Within r2SCAN, the (201) face of ScNiCu2 [Pmmn, orthorhombic] (spin-paired calculation) is found to have a γ_surf of 1.62 J/m^2.

BiO(NO3) [Ibca, orthorhombic] was studied in HSE06, where its calculated E_g^dir equals 4.03 eV and its calculated band gap with SOC equals 3.41 eV.

Within r2SCAN, MgCo3B2 [P6/mmm] is found to have a magnetic moment of 0.00 μB per atom.

Nickel incorporated on the copper sublattice (NiCu) in K4Cu2Te2S [C2/c, monoclinic] was studied in the study of a defect (r2SCAN, against HSE06's band edges), where its defect formation energy at mid-gap under the most favorable growth conditions equals 0.85 eV.

TiGaAl2 [I4/mmm] was studied in r2SCAN, where its magnetic moment equals 0.00 μB per atom.

RbLiIn2F6 [R3m] was studied in r2SCAN+rVV10, where its STH binding energy equals 1.42 eV and its position of the hole polaron level relative to the valence band edge equals 3.05 eV.

Within HSE06, Bi2Cd3OF10 [P1, triclinic] is found to have a calculated E_g^dir of 5.54 eV.

Cd2BeO3 [Cmcm] was studied in r2SCAN, where its ΔE_f equals -1.64 eV atom⁻¹.

Within r2SCAN+U, CuMg4O5 [P2_1/m, monoclinic] is found to have a volume of 9.4 Å³ per atom.

Within py-sc-fermi, on r2SCAN's energies with HSE06's band edges, B1 MgS (put: donor, on: cation, density: saturated, kelvin: 300, level: hse06-edges) is found to have a base-10 logarithm of the conduction-band electron concentration (cm⁻³) at T = 300 K of 3.2 and a Fermi level position below the conduction band minimum at 300 K of 0.95 eV.

Li2HgBr4 [Fd-3m] was studied in r2SCAN+rVV10, where its G equals 8 GPa and its E equals 21 GPa.

Ni2Ga3 [P-3m1, trigonal] was studied in r2SCAN, where its magnetic moment equals 0.00 μB per atom.

Ag2MoO4 [Fd-3m, cubic] was studied in r2SCAN, where its ΔE_f equals -1.32 eV atom⁻¹. As measured, Ag2MoO4 (Fd-3m) has a formation enthalpy of -840.6 kJ/mol (298.15 K).

Within r2SCAN, Fe10Pt17Al3 [P2/m] is found to have a G of 77 GPa and an E of 206 GPa.

The (10-14) face of NaLaTi2O6 [R32, rhombohedral] was studied in r2SCAN, where its γ_surf equals 1.08 J/m^2.

Within r2SCAN, Sn4Ir3O14 [Cmmm, orthorhombic] (remark: the magnetic order is undecided) is found to have a site magnetic moment (max.) of 0.18 Bohr magnetons, a magnetisation μ_0M of 0.00 T, an unsigned degree of spin polarisation at E_F of 0.00 % and an energetic preference for ferromagnetism over the lowest-lying alternative ordering of -3 meV per magnetic atom.